pristine molybdenum (110) substrate, surface Mo atom (bonded to H and 10 Mo, and to C of the adsorbate; level with the adsorbate-free surface's top heavy atom; one of 2 alike) beside intact adsorbed Pt(MeCp)Me3, surface coverage 0.89 nm⁻²
functional: PBEsol ΔSCF on r2SCAN+rVV10 geometries
remark: its lab check passed, but had no case like this; partly dissociated, with a bond stretched by over 18%
Mo 3d5/2 BE (vs. EF, one-point calibration to experiment): 227.60 eV
XPS chemical shift of Mo 3d5/2 from the substrate component: -0.30 eV